Calculated properties

harmonic transition-state theory on RPBE//rev-vdW-DF2 gives the surface step Al(CH3)3* + CuI* → Al(CH3)3I* + Cu* on the Al/Cu-terminated (101) surface of θ-CuAl2 (remark: the surface itself rearranges; no saddle was found on the path; further bonds break past the saddle) a lg(k_f/s⁻¹) at 200 °C, site-normalised, unit coverages of 8.8, a lg(k_f/s⁻¹) at 300 °C, site-normalised, unit coverages of 9.5, a lg(k_f/s⁻¹) at 400 °C, site-normalised, unit coverages of 10.1 and a 300 °C reverse rate constant per site at unit coverages, log10(k/s⁻¹) of 9.8.
harmonic transition-state theory on optB88-vdW//rev-vdW-DF2 gives the reaction SiH2N(CH3)2* → N(CH3)2* + SiH2* on Mo/Si-terminated tetragonal MoSi2(110) (remark: the same calculation in rev-vdW-DF2 missed its lab check on barriers) a decadic logarithm of the forward rate coefficient in s⁻¹ at 200 °C of 6.6, a decadic logarithm of the forward rate coefficient in s⁻¹ at 300 °C of 7.6, a decadic logarithm of the forward rate coefficient in s⁻¹ at 400 °C of 8.4 and a 300 °C reverse rate constant per site at unit coverages, log10(k/s⁻¹) of 6.6.
harmonic transition-state theory on RPBE//rev-vdW-DF2 gives the reaction H2O2* + Cl* → OOH* + HCl* on Mo(110) precovered with 8.9 Cl per nm² (A = 1.12 nm²) (remark: an adsorbed state may be short-lived; only a state on top of the layer, and a chemisorbed one may have been missed; the saddle has no imaginary mode on a rigid slab; the layer rearranges into a higher form than its reference, and a lower one may exist; may be too fast, as any rise to the separated fragments isn't counted; a reactant or product has no intact minimum) a lg(k_f/s⁻¹) at 200 °C, site-normalised, unit coverages of 1.0, a lg(k_f/s⁻¹) at 300 °C, site-normalised, unit coverages of 2.6 and a lg(k_f/s⁻¹) at 400 °C, site-normalised, unit coverages of 3.8.
harmonic transition-state theory on r2SCAN+rVV10//rev-vdW-DF2 gives the reaction cyclo[CH(SiI2)CHCHCHCH]* → cyclo[CH(SiI)CHCHCHCH]* + I* on Sc/Si-terminated ScSi(010) (axes c < a < b) (remark: the same calculation in rev-vdW-DF2 missed its lab check on barriers; only an estimate, as no saddle converged) a decadic logarithm of the forward rate coefficient in s⁻¹ at 200 °C of 11.3, a decadic logarithm of the forward rate coefficient in s⁻¹ at 300 °C of 11.6, a decadic logarithm of the forward rate coefficient in s⁻¹ at 400 °C of 11.8 and a 300 °C reverse rate constant per site at unit coverages, log10(k/s⁻¹) of 3.7.
harmonic transition-state theory on optB88-vdW//rev-vdW-DF2 predicts that the reaction SiHCl3* → SiCl3* + H* on Si-terminated C54-TiSi2(111) precovered with 3.9 (Cp) per nm² (A = 1.82 nm²) (remark: the same calculation in rev-vdW-DF2 missed its lab check on clean surfaces' barriers; the layer has a lower arrangement that the search missed; DFT didn't follow the whole path; the saddle is mainly another motion than the bond's breaking; may be too fast, as any rise to the separated fragments isn't counted) has a decadic logarithm of the forward rate coefficient in s⁻¹ at 200 °C of -5.6, a decadic logarithm of the forward rate coefficient in s⁻¹ at 300 °C of -2.6, a decadic logarithm of the forward rate coefficient in s⁻¹ at 400 °C of -0.4 and a log10(reaction probability per collision from the gas) at 300 °C, site blocking by the layer ignored of -14.2.
harmonic transition-state theory on r2SCAN+rVV10//rev-vdW-DF2 predicts that the reaction SiH2Cl2* → SiHCl2* + H* on Si-terminated CoSi2(111) precovered with 2.7 Me-amd per nm² (1.49 nm² cell, Me-amd: N,N'-dimethylacetamidinate) (remark: the same calculation in rev-vdW-DF2 missed its lab check on clean surfaces' barriers; the layer has a lower arrangement that the search missed) has a decadic logarithm of the forward rate coefficient in s⁻¹ at 200 °C of 10.5, a decadic logarithm of the forward rate coefficient in s⁻¹ at 300 °C of 10.8 and a decadic logarithm of the forward rate coefficient in s⁻¹ at 400 °C of 11.0.
harmonic transition-state theory on r2SCAN+rVV10//rev-vdW-DF2 predicts that the reaction SiH4* → SiH3* + H* on Si-terminated tetragonal WSi2(112) precovered with 18.5 W per nm² (1.24 nm² cell) (remark: the same calculation in rev-vdW-DF2 missed its lab check on clean surfaces' barriers; an adsorbed state may be short-lived; it may split as it lands; the surface itself rearranges; the layer rearranges into a higher form than its reference, and a lower one may exist; the layer is metastable; only an estimate, as no saddle converged) has a decadic logarithm of the forward rate coefficient in s⁻¹ at 200 °C of 9.1, a decadic logarithm of the forward rate coefficient in s⁻¹ at 300 °C of 9.7 and a decadic logarithm of the forward rate coefficient in s⁻¹ at 400 °C of 10.2.
harmonic transition-state theory on optB88-vdW//rev-vdW-DF2 predicts that the reaction Ni(dmap)2* → Ni(CH3N(CH3)CH2C(CH3)O)(dmap)* + H* on Ni/Si-terminated NiSi(111) (dmap: 1-dimethylamino-2-propoxide) (remark: the same calculation in rev-vdW-DF2 missed its lab check on barriers) has a decadic logarithm of the forward rate coefficient in s⁻¹ at 200 °C of -6.7, a decadic logarithm of the forward rate coefficient in s⁻¹ at 300 °C of -3.4, a decadic logarithm of the forward rate coefficient in s⁻¹ at 400 °C of -1.0 and a 300 °C reverse rate constant per site at unit coverages, log10(k/s⁻¹) of 1.3.
harmonic transition-state theory on r2SCAN+rVV10//rev-vdW-DF2 predicts that the reaction Rh(hfac)(CO)2* + O* → Rh(CO)2* + CF3C(O)2CHC(CF3)O* on Rh(100) (hfac: hexafluoroacetylacetonate) (remark: the same calculation in rev-vdW-DF2 missed its lab check on barriers; only an estimate, as no saddle converged) has a lg(k_f/s⁻¹) at 200 °C, site-normalised, unit coverages of -1.5, a lg(k_f/s⁻¹) at 300 °C, site-normalised, unit coverages of 1.0, a lg(k_f/s⁻¹) at 400 °C, site-normalised, unit coverages of 2.8 and a 300 °C reverse rate constant per site at unit coverages, log10(k/s⁻¹) of 9.3.
harmonic transition-state theory on rev-vdW-DF2 predicts that the reaction ZrBr* + H* → Zr* + HBr* on Al-terminated D023-ZrAl3(110) (remark: this method missed its lab check on barriers; a lower minimum lies just before the saddle) has a lg(k_f/s⁻¹) at 200 °C, site-normalised, unit coverages of -14.4, a lg(k_f/s⁻¹) at 300 °C, site-normalised, unit coverages of -9.5 and a lg(k_f/s⁻¹) at 400 °C, site-normalised, unit coverages of -6.1.
harmonic transition-state theory on rev-vdW-DF2 predicts that the reaction AlH3(N(CH3)3)* → AlH3* + N(CH3)3* on Al-terminated γ-TiAl(110) precovered with 17.5 Al per nm² (A = 1.37 nm²) (remark: this method missed its lab check on clean surfaces' barriers; may be too fast, as any rise to the separated fragments isn't counted) has a decadic logarithm of the forward rate coefficient in s⁻¹ at 200 °C of 4.7, a decadic logarithm of the forward rate coefficient in s⁻¹ at 300 °C of 6.2, a decadic logarithm of the forward rate coefficient in s⁻¹ at 400 °C of 7.3 and a log10 of the fraction of gas-phase collisions with the surface that lead to reaction at 300 °C of -0.4.
harmonic transition-state theory on RPBE//rev-vdW-DF2 gives *CCHCHCC → *CHCC + *CHC on the Si-terminated (110) facet of Mo5Si3 a decadic logarithm of the forward rate coefficient in s⁻¹ at 200 °C of -6.4, a decadic logarithm of the forward rate coefficient in s⁻¹ at 300 °C of -3.0, a decadic logarithm of the forward rate coefficient in s⁻¹ at 400 °C of -0.6 and a 300 °C reverse rate constant per site at unit coverages, log10(k/s⁻¹) of 1.8.
harmonic transition-state theory on r2SCAN+rVV10//rev-vdW-DF2 predicts that AlH(CH3)2Cl(ads) → AlH(CH3)Cl(ads) + CH3(ads) on η2-phase CuAl(001), Al/Cu-terminated, Miller indices referred to axes b < c < a (remark: the same calculation in rev-vdW-DF2 missed its lab check on barriers) has a decadic logarithm of the forward rate coefficient in s⁻¹ at 200 °C of 10.2, a decadic logarithm of the forward rate coefficient in s⁻¹ at 300 °C of 10.4, a decadic logarithm of the forward rate coefficient in s⁻¹ at 400 °C of 10.5 and a 300 °C reverse rate constant per site at unit coverages, log10(k/s⁻¹) of 7.0.
harmonic transition-state theory on optB88-vdW//rev-vdW-DF2 gives the decomposition of Co(CO)2* to Co(CO)* + CO* on CO-covered Al/Co-terminated CoAl(110) at 6.6 CO/nm² (A = 0.91 nm²) (remark: the same calculation in rev-vdW-DF2 missed its lab check on clean surfaces' barriers; the program warned about an electronic state; the layer rearranges into a higher form than its reference, and a lower one may exist) a decadic logarithm of the forward rate coefficient in s⁻¹ at 200 °C of 4.9, a decadic logarithm of the forward rate coefficient in s⁻¹ at 300 °C of 6.4 and a decadic logarithm of the forward rate coefficient in s⁻¹ at 400 °C of 7.4.
harmonic transition-state theory on optB88-vdW//rev-vdW-DF2 gives the reaction Ir(MeCp)(cod)* → Ir(cod)* + (MeCp)* on Ir(111) precovered with 3.7 NH per nm² (1.61 nm² cell, cod: 1,5-cyclooctadiene) (remark: the same calculation in rev-vdW-DF2 missed its lab check on clean surfaces' barriers; the layer has a lower arrangement that the search missed; the barrier may be too high, as the path starts above the reactants' lowest state; the search may have missed a lower arrangement of the layer; the saddle is mainly another motion than the bond's breaking; may be too fast, as any rise to the separated fragments isn't counted) a decadic logarithm of the forward rate coefficient in s⁻¹ at 200 °C of -2.2, a decadic logarithm of the forward rate coefficient in s⁻¹ at 300 °C of 0.4, a decadic logarithm of the forward rate coefficient in s⁻¹ at 400 °C of 2.3 and a log10(reaction probability per collision from the gas) at 300 °C, site blocking by the layer ignored of -6.7.
harmonic transition-state theory on RPBE//rev-vdW-DF2 predicts that the reaction SiH2Cl2* → SiH2Cl* + Cl* on Ru/Si-terminated CsCl-type RuSi(110) precovered with 3.1 PF3 per nm² (0.97 nm² cell) (remark: it may split as it lands; the barrier may be too high, as the path starts above the reactants' lowest state) has a decadic logarithm of the forward rate coefficient in s⁻¹ at 200 °C of 1.4, a decadic logarithm of the forward rate coefficient in s⁻¹ at 300 °C of 3.4 and a decadic logarithm of the forward rate coefficient in s⁻¹ at 400 °C of 4.7.